r²SCAN+rVV10 predicts that trisilylamine adsorbed on Ge(100)-(2×1), with one OH and one H on each dimer, and every OH on the same side of the row (coverage 0.78 per nm², intact) (remark: at best metastable, as a reacted form is lower in r2SCAN+rVV10) has a deformation energy of the surface of 0.04 eV, a deformation energy of the adsorbate of 0.15 eV, an interaction energy of the deformed adsorbate and surface of -0.81 eV and a nonlocal dispersion term of the adsorption energy of -0.37 eV. r²SCAN+rVV10 gives pyridine adsorbed on GaN(10-10), with one OH on each top Ga and one H on each top N (intact molecule, surface coverage 1.01 nm^-2) a deformation energy of the surface of 0.16 eV, a deformation energy of the adsorbate of 0.01 eV, an interaction energy of the deformed adsorbate and surface of -0.83 eV and a nonlocal dispersion term of the adsorption energy of -0.28 eV.